Computed values

With HSE, we obtain for neutral interstitial In (In_i) in ordered Hf2In0.5Ga0.5 [#124] (24-atom simulation cell) a mean density of states in a window of roughly ±0.4 eV centred on EF of 0.550 states/eV per atom.
With vdW-DF3-opt1, we obtain for a (101) slab of Hf5Fe4Zn [#123] (film thickness 12.2 Å) a calculated electronic band gap of 0.00 eV.
Calculations on the (11-20) surface of V2Fe [P-3m1] (8.1 Å film) with HSE yield a mean density of states in a window of roughly ±0.2 eV centred on EF of 0.517 states/eV per atom.
Calculations on CePt3B [#221] with v2-sregTM yield a net magnetization of 0.14 Bohr magnetons per atom.
Calculations on Nb3MoWAl [#8] with r²SCAN yield a mean density of states in a window of roughly ±0.4 eV centred on EF of 0.791 states/eV per atom and a ΔE_mix vs. C2/m Mo4WAl and C2/m Nb4WAl of 2.733 meV atom⁻¹.
With SCAN+rVV10, we obtain for MgPd8 [#139] (remark: doubtful: it includes the strain energy of another functional's geometry) a ΔHf of -0.24 eV per atom.
Calculations on a neutral Ni vacancy (VNi) (site 1 of 5) in MoFeNi14 [#123] (32-atom host supercell, chemical potentials taken from the elemental phases) with GGA-PBEsol yield an E_form of 1.47 eV.
With r2SCAN+SOC, we obtain for RuRh2Al3 [P4/mmm] a mean density of states in a window of roughly ±0.4 eV centred on EF of 0.278 states/eV per atom.
Calculations on the (101) surface of Zr2TiZn3 [P4/mmm] (12.2 Å film) with GGA-PBEsol yield a work function φ of 4.00 eV.
With HSE, we obtain for a neutral Ni vacancy (VNi) (4-fold site) in Ca2Ni3GaGe4 [#115] (30-atom simulation cell) a mean density of states in a window of roughly ±0.4 eV centred on EF of 0.323 states/eV per atom.
With r2SCAN+D3(BJ)-ATM, we obtain for a (100) slab of ordered In0.5Ga0.5S [#11] (film thickness 12.7 Å) an EA of 4.09 eV.
With PET-OMAD-S (machine-learned potential), we obtain for a (110) slab of Pt4Ag [#87] (film thickness 13.3 Å) a specific surface energy of 2.28 J m⁻².
Calculations on a (010) slab of Tl3SeF [#11] (film thickness 6.3 Å) with AM05 yield an E_vac − E_VBM of 4.18 eV.
Calculations on a (010) slab of ordered In0.2Ga0.8As0.2Sb0.8 [#8] (film thickness 4.3 Å) with HISS (remark: doubtful: it includes the strain energy of another functional's geometry) yield a specific surface energy of 0.45 J m⁻².
With r2SCAN+rVV10, we obtain for a (10-10) slab of Mg6Ir2Ag [#164] (film thickness 7.9 Å) (remark: doubtful: it includes the strain energy of another functional's geometry) a specific surface energy of 1.55 J m⁻².
Calculations on Te replacing Se (TeSe) in Sc2CuSe [#11] (substituted fraction x = 1/8) with GGA-PBEsol (remark: doubtful: it relaxed to a cell whose proportions differ from the given one's by over 8%) yield a mean density of states in a window of roughly ±0.4 eV centred on EF of 0.724 states/eV per atom.
Calculations on a (110) slab of YZr4Ru5 [#123] (film thickness 9.2 Å) with HISS yield a work function φ of 4.11 eV.
Calculations on In5NP2Sb2 [#160] with HSEsol yield a calculated electronic band gap of 0.00 eV.
With HSE, we obtain for UPd5Al2 [#69] a mean density of states in a window of roughly ±0.4 eV centred on EF of 0.207 states/eV per atom, a spin polarization around the Fermi energy of 5.19 % and a maximum site-projected spin moment of 1.921 μB.
Calculations on a (010) slab of CrPdAs [#62] (film thickness 5.7 Å) with mBEEF yield a calculated electronic band gap of 0.00 eV.
With r²SCAN, we obtain for AgBiSTe [#129] an a of 4.614 Å and a cell parameter along the c axis of 9.715 Å.
With MACE-MPA-0 (machine-learned potential), we obtain for the (010) surface of Ba2AlSiP [P21/m] (17.3 Å film) a specific surface energy of 0.64 J m⁻².
With r2SCAN+rVV10, we obtain for Rb2LiCoCl6 [P-3m1] (remark: doubtful) a directionally averaged hole effective mass (harmonic mean) of 4.276 m_0.
With optPBE-vdW, we obtain for Cs2InCrI6 [#225] (remark: not the ground state) a maximum site-projected spin moment of 3.042 μB.
With SG4, we obtain for a neutral Ge vacancy (VGe) (site 1 of 3) in La2Pt3InGe4 [#115] (30-atom host supercell, chemical potentials taken from the elemental phases) (remark: doubtful: it includes the strain energy of another functional's geometry) an E_form of 2.16 eV.
Calculations on S replacing N (SN) (3-fold site) in Hf3N2O3 [#36] (substituted fraction x = 1/8) with r²SCAN (remark: doubtful) yield an energy of substitution of 2.01 eV.
With vdW-DF2, we obtain for a (100) slab of Ca4BiTe2I [#139] (film thickness 15.8 Å) an E_vac − E_VBM of 4.33 eV.
Calculations on a (100) slab of YCoSi [#129] (film thickness 7.8 Å) with BEEF-vdW yield a work function φ of 3.59 eV.
Calculations on the (10-10) surface of Ti3Pd3Ge2Si [P-62m] (22.6 Å film) with HSE yield a work function φ of 3.63 eV.
Calculations on Cl replacing Se (ClSe) (site 1 of 3) in ordered NbWS2.5Se1.5 [#1] (substituted fraction x = 1/6) with r2SCAN+rVV10 yield a mean density of states in a window of roughly ±0.4 eV centred on EF of 0.395 states/eV per atom.
With r2SCAN+SOC, we obtain for Sn replacing In (SnIn) (next to 4 As) in In4AlN2As3 [#8] (substituted fraction x = 1/12) (remark: doubtful: it includes the strain energy of another functional's geometry) an energy of substitution of 0.40 eV.
Calculations on Ni5O8 [C2/m] with r2SCAN+rVV10 (remark: not the ground state) yield a maximum site-projected spin moment of 1.560 μB.